{"formula": "TaNb38O40", "sg": "P1", "case": "(1-10) surface", "xc": "r2SCAN", "γ_surf [J m⁻²]": 2.21}
{"formula": "BaHf6N9(10-2) surface", "sg": "P2/m, #10", "xc": "r2SCAN", "remark": "perhaps lowered by a distortion", "γ_surf [J m⁻²]": 1.03}
{"formula": "Ru2AlSi(110) surface", "sg": "Fm-3m, #225", "xc": "r2SCAN", "γ_surf [J m⁻²]": 2.26}
{"formula": "Gd3In5(110) surface", "sg": "Cmcm, #63", "xc": "r2SCAN", "γ_surf [J m⁻²]": 0.97}
{"formula": "Mg4W3TeO16(001) surface", "sg": "P2, #3", "xc": "r2SCAN", "γ_surf [J m⁻²]": 1.95}
{"formula": "CoSeS", "sg": "P213", "case": "(110) surface", "xc": "r2SCAN", "γ_surf [J m⁻²]": 0.79}
{"formula": "LuScAs2(10-13) surface", "sg": "P63mc, #186", "xc": "r2SCAN", "γ_surf [J m⁻²]": 1.25}
{"formula": "LiCrTe2(0001) surface", "sg": "P-3m1, #164", "xc": "r2SCAN", "γ_surf [J m⁻²]": 0.35}
{"formula": "IrB", "sg": "P-6m2", "case": "(21-30) surface", "xc": "r2SCAN", "γ_surf [J m⁻²]": 2.17}
{"formula": "Ca4Al6O12(O2)", "sg": "R3m", "case": "(21-31) surface", "xc": "r2SCAN", "γ_surf [J m⁻²]": 1.42}
{"formula": "LaAlBr6(112) surface", "sg": "P4122, #91", "xc": "r2SCAN", "γ_surf [J m⁻²]": 0.09}
{"formula": "Mg2RhCuSb2", "sg": "I-42d", "case": "(100) surface", "xc": "r²SCAN+rVV10", "γ_surf [J m⁻²]": 1.29}
{"formula": "CuBS2(104) surface", "sg": "P21/c, #14", "xc": "r²SCAN+rVV10", "remark": "perhaps lowered by a distortion", "γ_surf [J m⁻²]": 0.24}
{"formula": "Nb2MoO8(101) surface", "sg": "P1, #1", "xc": "r2SCAN", "γ_surf [J m⁻²]": 0.71}
{"formula": "La3Bi2Se(10-13) surface", "sg": "P-3m1, #164", "xc": "r²SCAN+rVV10", "γ_surf [J m⁻²]": 0.78}
{"formula": "Cu2BeGeS4(112) surface", "sg": "I-42m, #121", "xc": "r2SCAN", "remark": "may be polar", "γ_surf [J m⁻²]": 0.55}
{"formula": "NbPd3(30-31) surface", "sg": "P63/mmc, #194", "xc": "PBEsol", "γ_surf [J m⁻²]": 2.17}
{"formula": "Na2BeSiSe4", "sg": "C2", "case": "(110) surface", "xc": "r2SCAN", "γ_surf [J m⁻²]": 0.31}
{"formula": "NaCaAlTeO6(11-23) surface", "sg": "R3, #146", "xc": "r2SCAN", "γ_surf [J m⁻²]": 1.42}
{"formula": "Cu3AgBe4(001) surface", "sg": "P4/mmm, #123", "xc": "r2SCAN", "γ_surf [J m⁻²]": 1.36}
{"formula": "Th2O2S", "sg": "P-3m1", "case": "(10-14) surface", "xc": "r2SCAN", "γ_surf [J m⁻²]": 0.91}
{"formula": "Ag3PO4(110) surface", "sg": "P-43n, #218", "xc": "r2SCAN", "remark": "may be polar", "γ_surf [J m⁻²]": 0.65}
{"formula": "Ba6Ti5OS15(001) surface", "sg": "C2221, #20", "xc": "r2SCAN", "γ_surf [J m⁻²]": 0.48}
{"formula": "ThZr2O6(10-1) surface", "sg": "P-1, #2", "xc": "r2SCAN", "γ_surf [J m⁻²]": 1.01}
{"formula": "Al5Si18C20PN4(010) surface", "sg": "Pm, #6", "xc": "r2SCAN", "γ_surf [J m⁻²]": 2.93}
{"formula": "YTaN2(10-12) surface", "sg": "P63/mmc, #194", "xc": "r2SCAN", "γ_surf [J m⁻²]": 1.87}
{"formula": "HfZr2S(110) surface", "sg": "P42/n, #86", "xc": "r2SCAN", "γ_surf [J m⁻²]": 1.62}
{"formula": "GaAs3O9(010) surface", "sg": "Cc, #9", "xc": "r2SCAN", "γ_surf [J m⁻²]": 1.06}
{"formula": "Rh4GaGeAs2(1-10) surface", "sg": "P1, #1", "xc": "r²SCAN+rVV10", "γ_surf [J m⁻²]": 1.19}
{"formula": "Si27As4", "sg": "I-43m", "case": "(100) surface", "xc": "r2SCAN", "γ_surf [J m⁻²]": 1.37}
{"formula": "Mg8MoSn7Sb15Te(011) surface", "sg": "P1, #1", "xc": "r2SCAN", "γ_surf [J m⁻²]": 0.44}
{"formula": "Cr2GeC MAX phase", "sg": "P63/mmc", "case": "(10-11) surface", "xc": "PBEsol", "γ_surf [J m⁻²]": 1.92}